Formula & Symmetry & Method & Result \\
\hline
GaNbVO₆ & #102 & r2SCAN+U & principal EFG component Vzz at the Ga site 1.91 ×10²¹ V/m²; EFG asymmetry parameter η at the Ga site 0.57; Ga quadrupolar coupling magnitude 7.90 MHz; highest nuclear quadrupole resonance frequency of gallium 4.16 MHz; principal EFG component Vzz at the Nb site 6.33 ×10²¹ V/m²; EFG asymmetry parameter η at the Nb site 0.31 \\
CaFeRuAs₂ & #119 & r²SCAN & plasma energy ħω_p 1.73 eV; vF,rms 2.92 ×10⁵ m/s; ρλ 51.2 ×10⁻¹⁶ Ω m²; minimum unscreened plasma frequency 1.54 eV; ωp,max 1.81 eV; ρλ product along the best axis 45.9 ×10⁻¹⁶ Ω m² \\